compound  space group  method  result
Cs₂ZrSe₃  Cmcm  MACE-MPA-0+D3(BJ) (machine-learned potential)  volume per atom 37.1 Å3/atom
SiGe₄C  P3m1  GAM  electronic density of states near the Fermi level (within about 0.2 eV) 0.083 states/eV per atom